With scalar-relativistic LDA, we obtain for an isolated pair of neutral Ar and Re atoms (lowest electronic state found, relative to the separate atoms) (remark: not checked against measurements; lacks spin-orbit coupling, which matters here) an interaction energy at a separation of 1.6 Å of 10.85 eV, an interaction energy at a separation of 1.8 Å of 4.830 eV, an interaction energy at a separation of 2 Å of 2.401 eV, an interaction energy at a separation of 2.2 Å of 1.155 eV, an interaction energy at a separation of 2.4 Å of 0.580 eV and an interaction energy at a separation of 2.6 Å of 0.286 eV.

Calculations on the aqueous cleavage of the Sc-O bond of Sc(OH)2(H2O)-OSc(OH)2(H2O) (a cluster model of Sc2O3) by F⁻ (3 further explicit waters, etchant at 1 mol/L, a path on which the metal first binds the new group) with ωB97M-V/C-PCM//B3LYP-D4 (remark: this method missed its lab check; the change with temperature is unreliable; the metal has fewer neighbors than in many solids, so may react far more easily than its film; the metal may hold too few waters; ωB97M-V's barriers on metals are below measured ones; forms with a further bridge, which can be much lower, were left out) yield a per-bond log10 TST rate (rate in s⁻¹) for 1 M etchant at T = 80 °C of 4.7.

With r²SCAN, we obtain for an In atom (bonded to 5 O; 3.73 Å from the defect) at interstitial H (charge -1; as H on metal; nearest metals Zn at 1.6 Å, Zn at 1.7 Å, Zn at 2.5 Å, Zn at 2.9 Å and Zn at 3.1 Å) in low-density amorphous structure of InGaZnO$_{4}$ at 5.53 grams per cubic centimetre (remark: not checked against measurements; a learned potential made the glass; usually not the lowest form at this charge; includes a lasting rearrangement of the glass; without the cell's charged background, about 0.2 eV higher per unit of positive charge; with the core hole its sign may differ) an In 1s BE shift (initial state only) vs. mean In BE of the defect-free film of -0.45 eV and an initial-state In 1s core-level binding energy shift relative to the same atom in the defect-free structure of -0.02 eV.

Calculations on a trivalent silicon defect bonded to three Si atoms near the interface of HfO$_{2}$/SiO$_{2}$ on Si(001) (0.4 Å into the Si from interface 1, the upper (001) face of Si against SiO2, total charge 0, reaction: Si-H → bare Si + H in a nearby bond) with r2SCAN + harmonic transition-state theory (remark: one path at one site in one model; the products have a lower arrangement; only H's modes are counted; no tunnelling; the same calculation in HSE06 missed its lab check) yield a hydrogen-to-deuterium isotope effect on the backward reaction rate at 125 °C of 1.9 and a hydrogen-to-deuterium isotope effect on the backward reaction rate at 400 °C of 1.6.

With B2GP-PLYP-D3(BJ)//ωB97X-D3(BJ), we obtain for gas-phase negative ion formation via e⁻ + SiH$_{2}$(CO) → SiH(CO) + H⁻ (remark: not checked against measurements) a thermodynamic energy threshold E$_{thr}$ at 0 K of 2.40 eV.

Calculations on interstitial Na diffusion in zinc-blende indium monophosphide (F$\bar{4}$3m, cubic) (path: the lowest for long-range travel, charge +1) with r²SCAN (remark: this method missed its lab check) yield a minimum eigenvalue of ΔP$_{ij}$ = P$_{ij}$(saddle) − ⟨P$_{ij}$(ground state)⟩, averaged over orientations, P being the elastic dipole tensor (positive for expansion) of -3.1 eV, a middle eigenvalue of ΔP = P$_{saddle}$ − ⟨P$_{ground}$ state⟩, with ⟨ ⟩ the average over orientations (positive for lattice expansion) of 3.5 eV and a largest eigenvalue of ΔP$_{ij}$ = P$_{ij}$(saddle) − ⟨P$_{ij}$(ground state)⟩ averaged over orientations (positive for lattice expansion) of 3.5 eV.

Calculations on the reaction SnH4(g) → SnH3* + H* (dissociative adsorption) at the two atoms of one dimer (bare Si and bare Si) on otherwise hydrogen-terminated Si(001) 2x1 surface (2.36 nm² surface cell) with transition-state theory on RPBE//r2SCAN+rVV10 (remark: r2SCAN+rVV10 missed its lab check on barriers; a lower path may exist) yield a log10 of the rate in s⁻¹ per unoccupied site for gas-phase reactant at 1 Torr crossing the barrier at 600 °C of 2.2, a log10 of the rate in s⁻¹ per unoccupied site for gas-phase reactant at 1 Torr crossing the barrier at 800 °C of 2.3 and a log10 of the rate in s⁻¹ per unoccupied site for gas-phase reactant at 1 Torr crossing the barrier at 1000 °C of 2.4.

With PBEsol, we obtain for Si substituting for Ti at the coincidence interface of C54 TiSi2(001) with Si-terminated 3C-SiC(111) (one antisite atom per 0.59 nm², matched at 3:7 surface cells, rotated by 10.7°, SiC strained by 1.6% and 1%, with a the shortest axis and c the longest) (remark: the same calculation in r2SCAN missed its lab check; an idealized interface, with no sites tried inside the SiC) a Rice–Wang ΔW$_{sep}$ per antisite atom, antisite on the TiSi$_{2}$ fracture surface (negative = embrittling) of -0.59 eV.

With PBEsol ΔSCF on r2SCAN+rVV10 geometries, we obtain for a C atom (bonded to 3 H and N; one of 2 alike) of intact adsorbed SiMe3(NMe2) on clean AlN(10$\bar{1}$0) (surface coverage 1.08 nm⁻²) (remark: its lab check passed, but had no case like this; at best metastable, as a reacted form is lower) a C 1s binding energy (referenced to the vacuum level of the adsorbate-free surface, calibrated to one measured line) of 290.85 eV.

Calculations on a 2-atom Pt cluster on TiN(111), with a full layer of O in the places of the next N (unreacted with the surface) with r2SCAN+rVV10 (remark: this method missed its lab check; rests on an intact structure that is metastable against reacting with the surface; the heaped form may be barely stable, or a saddle; an idealized termination) yield an energy of the heaped or upright form less the flat-lying form of 0.08 eV.

Calculations on a surface Hf atom (bonded to 6 O, and to O of the adsorbate; 2.3 Å below the adsorbate-free surface's top heavy atom; one of 2 alike) beside intact adsorbed MeCHO on amorphous HfO2 with 6.7 OH per nm² (coverage 0.84 per nm²) with r2SCAN+rVV10 (remark: one small patch, and a learned potential made the glass; a bond of the surface opens) yield a shortest Hf–O bond length of 2.02 angstrom, a d$_{max}$(Hf–O) of 2.35 angstrom and a bond length between surface Hf and adsorbate O of 2.27 angstrom.

Calculations on a W dopant on an Al site in Mo$_{3}$Al (Pm$\bar{3}$n, cubic) with LAK + defect scattering theory (remark: not checked against measurements) yield a residual resistivity per atomic percent in the dilute limit of 34.3 μΩ cm per at.%.